Compound, Space group, Method, 11 component of the elastic stiffness tensor in Voigt notation [GPa], 12 component of the elastic stiffness tensor in Voigt notation [GPa], 13 component of the elastic stiffness tensor in Voigt notation [GPa], 22 component of the elastic stiffness tensor in Voigt notation [GPa], 23 component of the elastic stiffness tensor in Voigt notation [GPa], 33 component of the elastic stiffness tensor in Voigt notation [GPa]
Sr2MgIr2, Immm, r²SCAN, 117, 76.2, 30.8, 94.4, 55.2, 95.4
Mg2B2O5 (dimagnesium diborate), P-1, r²SCAN, 182, 67.3, 72.6, 304, 94.9, 277
Rb2In2(Te4O10)(TeO3)2, P-1, r²SCAN, 87.2, 17.0, 26.6, 43.6, 18.4, 81.0
Ca2VN3, Cmc2_1, r²SCAN, 175, 99.9, 70.6, 180, 83.6, 137